Calculated properties

Calculations on GaN (wurtzite) (film orientation (0001), biaxial strain -3%, domain state: single) with r2SCAN+rVV10 yield a clamped-ion piezoelectric constant e33 of -0.96 C/m², an internal-strain part of the piezoelectric constant e33 of 1.45 C/m² and a clamped-ion elastic constant C33 of 526 GPa.
Calculations on Mg/Hf co-substituted wurtzite AlN with cation-site fractions of 16.7% Mg and 16.7% Hf ((0001) film, equibiaxial strain +1%, one SQS realization (Al32Mg8Hf8N48), single polarization domain) with r2SCAN+rVV10 yield a clamped-ion piezoelectric constant e33 of -0.38 C/m², an internal-strain part of the piezoelectric constant e33 of 3.10 C/m² and a clamped-ion elastic constant C33 of 382 GPa.
With r2SCAN+rVV10, we obtain for vacancy-compensated Ni-doped Pca2₁ HfO2, Ni on 3.12% of cation sites and vacancies on 1.56% of O sites (fully relaxed, one Hf31NiO63 special quasirandom structure (SQS), single-domain, x_1 along the long axis and x_3 along P, with P referenced to fluorite) a clamped-ion piezoelectric constant e33 of 0.58 C/m², an internal-strain part of the piezoelectric constant e33 of -1.85 C/m² and a clamped-ion elastic constant C33 of 446 GPa.
With r2SCAN+rVV10, we obtain for vacancy-compensated Pb-doped Pca2₁ ZrO2, Pb on 6.25% of cation sites and vacancies on 3.12% of O sites (fully relaxed, one Zr30Pb2O62 special quasirandom structure (SQS), single-domain, x_1 along the long axis and x_3 along P, with P referenced to fluorite) a clamped-ion piezoelectric constant e33 of 0.65 C/m², an internal-strain part of the piezoelectric constant e33 of -2.10 C/m² and a clamped-ion elastic constant C33 of 395 GPa.
Calculations on Y–Ti co-doped polar o-phase HfO2 (Pca2_1) with Y on 6.25% and Ti on 3.12% of cation sites, compensated by vacancies on 1.56% of O sites (fully relaxed, one Hf29Y2TiO63 special quasirandom structure (SQS), single-domain, x_1 along the long axis and x_3 along P, with P referenced to fluorite) with r2SCAN+rVV10 yield a clamped-ion piezoelectric constant e33 of 0.57 C/m², an internal-strain part of the piezoelectric constant e33 of -1.78 C/m² and a clamped-ion elastic constant C33 of 447 GPa.
With r2SCAN+rVV10, we obtain for polar orthorhombic (Pca21) HfO2 with Sc on 12.5% of the cation sites and F on 6.25% of the anion sites (stress-free, one quasi-random Hf28Sc4O60F4 cell, single domain, axis 1 the long one and 3 along the polarization as counted from fluorite) a clamped-ion piezoelectric constant e33 of 0.56 C/m², an internal-strain part of the piezoelectric constant e33 of -1.74 C/m² and a clamped-ion elastic constant C33 of 437 GPa.
With r2SCAN+rVV10, we obtain for wurtzite AlN with Sc on 50% of the cation sites ((0001) film at -1% biaxial strain, one quasi-random Al24Sc24N48 cell, single domain) a clamped-ion piezoelectric constant e33 of -0.47 C/m², an internal-strain part of the piezoelectric constant e33 of 3.82 C/m² and a clamped-ion elastic constant C33 of 323 GPa.
Calculations on vacancy-compensated Ca-doped Pca2₁ Hf0.5Zr0.5O2, Ca on 6.25% of cation sites and vacancies on 3.12% of O sites (fully relaxed, one Hf15Zr15Ca2O62 special quasirandom structure (SQS), single-domain, x_1 along the long axis and x_3 along P, with P referenced to fluorite) with r2SCAN+rVV10 yield a clamped-ion piezoelectric constant e33 of 0.55 C/m², an internal-strain part of the piezoelectric constant e33 of -1.75 C/m² and a clamped-ion elastic constant C33 of 420 GPa.
Calculations on Hf0.5Zr0.5O2 (polar orthorhombic, No. 29) doped with Y and Ta on 6.25% and 6.25% of the cation sites respectively (single-domain (001) epitaxial film at +2% in-plane biaxial strain, single Hf14Zr14Y2Ta2O64 SQS, 1 ∥ long axis, 3 ∥ polarization defined relative to the fluorite phase) with r2SCAN+rVV10 yield a clamped-ion piezoelectric constant e33 of 0.59 C/m², an internal-strain part of the piezoelectric constant e33 of -2.86 C/m² and a clamped-ion elastic constant C33 of 420 GPa.
Calculations on layer-ordered wurtzite GaN with Sc on 50% of cation sites, filling one basal plane after the next adjacent one (variable-cell relaxation to zero stress, Ga24Sc24N48 supercell, single-domain state) with r2SCAN+rVV10 yield a clamped-ion piezoelectric constant e33 of -0.93 C/m², an internal-strain part of the piezoelectric constant e33 of 2.14 C/m² and a clamped-ion elastic constant C33 of 330 GPa.
With r2SCAN+rVV10, we obtain for Ca/Ti co-substituted wurtzite AlN with cation-site fractions of 8.33% Ca and 8.33% Ti ((0001) film, equibiaxial strain +3%, one SQS realization (Al40Ca4Ti4N48), single polarization domain) a clamped-ion piezoelectric constant e33 of -0.33 C/m², an internal-strain part of the piezoelectric constant e33 of 2.80 C/m² and a clamped-ion elastic constant C33 of 375 GPa.
Calculations on wurtzite AlN with an In cation site fraction of 16.7% and every dopant column along c fully occupied (variable-cell relaxation to zero stress, Al40In8N48 supercell, single-domain state) with r2SCAN+rVV10 yield a clamped-ion piezoelectric constant e33 of -0.51 C/m², an internal-strain part of the piezoelectric constant e33 of 1.95 C/m² and a clamped-ion elastic constant C33 of 450 GPa.